Computed values

When In₆PNAs₄ (Pmm2) (1 + 1 superlattice) is calculated with DFT (PBEsol), the average nearest-neighbor distance around P (CN = 4) is 2.522 Å. When Ga₃SbPAs (Pm) (2 + 2 superlattice) is calculated with DFT (PBEsol), the average nearest-neighbor distance around P (CN = 4) is 2.391 Å and the average nearest-neighbor distance around Sb (CN = 4) is 2.602 Å. When AlGa₃N₂P₂ (Cm) is calculated with DFT (PBEsol), the average nearest-neighbor distance around P (CN = 4) is 2.288 Å. We ran PBE+D3(BJ) on Al₂AsPS₄Se₄ (P2) (1 + 1 superlattice) and found that its average nearest-neighbor distance around P (CN = 4) is 2.168 Å and its average nearest-neighbor distance around As (CN = 4) is 2.296 Å. We ran DFT (PBEsol) on GaIn₃As₂P₂ (Pm) (2 + 2 superlattice) and found that its average nearest-neighbor distance around P (CN = 4) is 2.510 Å and its average nearest-neighbor distance around As (CN = 4) is 2.583 Å.